Computed values

La2Ge9 (Pmmn)
functional: r2SCAN meta-GGA
La 5d PDOS at E<sub>F</sub> (states/eV/La atom): 0.35
La 4f PDOS at E<sub>F</sub> (states/eV/La atom): 0.11
Ge 4s PDOS at E<sub>F</sub> (states/eV/Ge atom): 0.038
Ge 4p PDOS at E<sub>F</sub> (states/eV/Ge atom): 0.22

SrBiCuS<sub>3</sub> (P2<sub>1</sub>/m)
functional: r2SCAN meta-GGA
stiffness matrix element C<sub>46</sub>: -0.7 GPa